Q: What does r²SCANh give for ordered MgPbTe0.25S0.75Se (space group P1) (remark: doubtful: it includes the strain energy of another functional's geometry)?
A: The ΔH_mix relative to MgPbSSe (C2/m) and MgPbTeSe (C2/m) is 10.47 meV atom⁻¹.

Q: What does LAK give for ordered MgPbTe0.5S0.5Se (space group P-1) (remark: doubtful: it includes the strain energy of another functional's geometry)?
A: The ΔH_mix relative to MgPbSSe (C2/m) and MgPbTeSe (C2/m) is 25.25 meV atom⁻¹.